DFT results

An O atom (bonded to 4 In at 2.10 to 2.29 Å) in amorphous oxide with a metal composition of In:Ga:Zn = 10:1:1 (defect-free quenched configuration #7) was studied in LAK on r2SCAN geometries (remark: such values missed their lab check; a learned potential made the glass), where its quadrupole coupling C_Q of ¹⁷O equals 1.51 MHz.